- Ag1 Al1 Co2(11-20) surface [P-6m2], film 8.0 angstroms in thickness: r²SCAN WF 4.2 eV
- Po1 Ti1(11-20) surface [P6₃/mmc], film 3.7 angstroms in thickness: LDA (remark: doubtful) WF 3.8 eV
- Al5 Cu1 Pt1 Sr1(010) surface [Imm2], film 7.3 angstroms in thickness: GGA-PBEsol WF 3.9 eV
- Au3 Ge2 Sn2(001) surface [C2/m], film 18.7 angstroms in thickness: rev-vdW-DF2 WF 4.8 eV